Simulation summary

r2SCAN+rVV10 gives the ligand transfer F* + Hacac → acac* + HF, which hands acac to a top Zn atom (originally bonded to 4 F and 1 O) on fluorinated wz-ZnO(10-10), 11.9 F nm⁻² (periodic surface cell, 1.34 nm² in area) (remark: the surface is metastable, as it has a lower form) a O-Zn distance at the transition state (a bond that the reaction forms) of 1.93 Å, a H-F distance at the transition state (a bond that the reaction forms) of 1.25 Å, a H-O distance at the transition state (a bond that the reaction breaks) of 1.10 Å, a F-Zn distance at the transition state (a bond that the reaction breaks, shorter of two) of 1.95 Å, a F-Zn distance at the transition state (a bond that the reaction breaks, longer of two) of 2.55 Å and a lower bound on the transition state's imaginary frequency of 50 cm-1. r2SCAN+rVV10 gives the etch step *In + *OH + HF(g) + HF(g) → *In-F + HF(g) + H2O(g) (HF turning OH into H2O, with a second HF as the proton's relay, with its F going to In) on amorphous InGaZnO4 slab with an areal density of 6.9 OH per nm² (periodic surface cell, 1.16 nm² in area) (remark: one patch of a glass that a learned potential made; the saddle covers only a later part of the step; the surface is metastable, as it has a lower form) a O-Zn distance at the transition state (a bond that the reaction breaks) of 3.70 Å and a lower bound on the transition state's imaginary frequency of 52 cm-1.